Calculated properties

rev-vdW-DF2 gives Ti(NH3)Br(ads) → Ti(NH3)(ads) + Br(ads) on TiN(100) with mixed N/Ti termination a Ti-Br distance in the transition state (breaking bond) of 4.49 Å, a magnitude of the transition state's imaginary frequency (rigid slab) of 21 cm-1, a net Bader charge on the adsorbate in the transition state of 0.32 e and a zero-point correction to the forward barrier of 0.00 eV.
rev-vdW-DF2 gives the surface reaction Al(CH3CH(CH2)CH3)2(ads) + TiBr4(ads) → Al(CH3CH(CH2)CH3)2Br(ads) + TiBr3(ads) on Al-terminated γ-TiAl(110) (remark: the program warned about an electronic state; close to its periodic image, so may depend on the cell's size) a Ti-Br distance in the transition state (breaking bond) of 4.22 Å, a Al-Br distance in the transition state (forming bond) of 3.26 Å, a magnitude of the transition state's imaginary frequency (rigid slab) of 32 cm-1, a net Bader charge on the adsorbate in the transition state of -2.18 e and a zero-point correction to the forward barrier of 0.00 eV.
rev-vdW-DF2 gives the surface reaction Al(CH3)3* + TiBr4* ⟶ Al(CH3)3Br* + TiBr3* on the Al-terminated Al3Ti(110) slab a Ti-Br distance in the transition state (breaking bond) of 3.93 Å, a Al-Br distance in the transition state (forming bond) of 2.77 Å, a magnitude of the transition state's imaginary frequency (rigid slab) of 29 cm-1, a net Bader charge on the adsorbate in the transition state of -1.79 e and a zero-point correction to the forward barrier of 0.00 eV.
rev-vdW-DF2 gives bond scission in adsorbed TiBr4 yielding TiBr3* + Br* on the Si/Ti-terminated (131) plane of the C54 polymorph of TiSi2 (Miller indices for a < b < c) (remark: it probably has a faster way to split) a Ti-Br distance in the transition state (breaking bond) of 3.66 Å, a magnitude of the transition state's imaginary frequency (rigid slab) of 25 cm-1, a net Bader charge on the adsorbate in the transition state of -0.76 e and a zero-point correction to the forward barrier of 0.00 eV.